First-principles data

r2SCAN meta-GGA run on cubic calcium fluoride, at 2 GPa finished: m_e* = 0.56 m0
HSE06@PBE run on ZnSe (zinc(II) selenide), -1% uniaxial strain along [001] finished: calculated min. direct gap = 2.348 eV [lab value: unstrained ZnSe (zincblende, F-43m): band gap = 2.82 eV (direct)]